Compound & Symmetry & Case & Method & Remark & Result \\
\hline
Si–N bond-breaking reaction between HF and SiF$_3$-N(SiH$_3$)$_2$ (silicon nitride in the cluster approximation) under aqueous conditions & - & associative pathway, 4 additional explicit waters, etchant concentration 1 mol/L & LC-ωPBE-D3(BJ)/SMD//B3LYP-D4 & this method missed its lab check & free energy of the Si–N bond-breaking transition state TS4 relative to the isolated reactants at 25 °C -14.6 kJ/mol; relative free energy of the product complex (PC) at 25 °C, with the sum of the isolated reactants set to zero -27.5 kJ/mol \\
MoO$_2$I$_2$ adsorbed on Mo(321) with an I precoverage of 5.4 nm⁻² & - & slab cell with a surface area of 1.11 nm² & RPBE//rev-vdW-DF2 & the same calculation in rev-vdW-DF2 missed its lab check on clean surfaces; the layer rearranges into a higher form than its reference, and a lower one may exist; it may split as it lands & change in E$_{ads}$ with respect to the pristine surface (positive = less strongly bound) 3.78 eV \\
alpha-GaN & - & zinc-zinc pair (Zn$_\text{Ga}$–Zn$_\text{Ga}$), charge -1, spin 1/2, about Cs symmetry, nucleus: Ga with 4 N at 1.92 to 1.96 Å, 3.69 Å from the atom with the most spin, mean of 2 alike & r²SCAN on HSE06 geometries & the isotropic part lacks core polarization; in a test radical the isotropic part was over 25% off the all-electron value & gallium-69 contact hyperfine constant -23.4 MHz; b(⁶⁹Ga) (axial hf term, A∥ = a + 2b) 0.49 MHz \\
isolated slab with 2 metal-atom layers built from bulk ferroelectric Pca21 HfO$_2$ in the (111) orientation & - & polar axis ∥ c, 1×2 cell (90 Å²), 1 O²⁻ per cell adsorbed on the (+) face and as many removed from the (−) face, signs from as-cut P & r²SCAN+rVV10 & not checked against measurements; the film left that phase as it relaxed, and what it became depends on the search & surface excess energy per unit area relative to the parent crystal, averaged over both sides 1.453 J/m^2; relative energy with the bulk monoclinic (P21/c) phase set to zero 1063.5 meV per cation; formation energy per surface charge pair, referenced to the bare film (negative values are favorable) -1.682 eV; vacuum level difference between the polar faces (positive minus negative) 0.03 eV \\
amorphous In-Ga-Zn oxide (In:Ga:Zn = 5:1:6) & - & O atom (bonded to 3 In and 1 Zn; 2.94 Å from the defect) at interstitial H (charge -1; as H on metal; nearest metals Zn at 1.7 Å, In at 1.9 Å, Zn at 2.2 Å, Zn at 3.3 Å and Zn at 3.3 Å) & DFT (r2SCAN) & such values missed their lab check; a learned potential made the glass; usually not the lowest form at this charge & electric quadrupole coupling constant C_Q of the O-17 nucleus -1.72 MHz; quadrupole asymmetry parameter η 0.58 \\
NbSi$_2$ & P6$_2$22, hexagonal & free-standing 0.78 nm thick (10-11) film, 20 atomic planes, both surfaces truncated at the Si plane 0.67 Å above the next Si plane, current in the [1$\bar{2}$10] direction at 300 K, site-projected within atomic spheres & DFT (r2SCAN) & partly reconstructed from the ideal cut & relative contribution of atomic layer 19 from the top (silicon) to the ballistic conductance 2.5 %; relative contribution of atomic layer 20 from the top (silicon) to the ballistic conductance 1.2 % \\
reaction Si2Cl6* → SiCl2SiCl3* + Cl* on Ni-terminated δ-Ni2Si(100) (axes b < a < c) precovered with 3.8 Cl per nm² & - & slab cell with a surface area of 1.05 nm² & rev-vdW-DF2 & the layer rearranges into a higher form than its reference, and a lower one may exist; DFT didn't follow the whole path & stretched Cl-Si bond length in the TS geometry (bond breaking) 2.17 Å; rigid-slab imaginary frequency at the first-order saddle point, given as a positive number 89 1/cm; net atomic Bader charges summed over the adsorbate in the transition state -0.15 e; zero-point vibrational energy correction to the forward reaction barrier -0.01 eV \\
amorphous Ga-Zn mixed oxide with a molar Ga-to-Zn ratio of 1:2 & - & O atom (bonded to 1 Ga and 3 Zn; 3.06 Å from the defect) at an O vacancy holding one H (charge -1; as H on metal; the missing O was bonded to 1 Ga and 2 Zn; nearest metals Zn at 1.3 Å, Zn at 2.0 Å, Ga at 2.7 Å, Ga at 3.2 Å and Ga at 3.4 Å) & DFT (r2SCAN) & such values missed their lab check; a learned potential made the glass; metals trap two of the electrons, and in HSE06 such forms are almost never as stable as charge +1; the sign means little, as η is near 1 & electric quadrupole coupling constant C_Q of the O-17 nucleus 1.15 MHz; quadrupole asymmetry parameter η 0.94 \\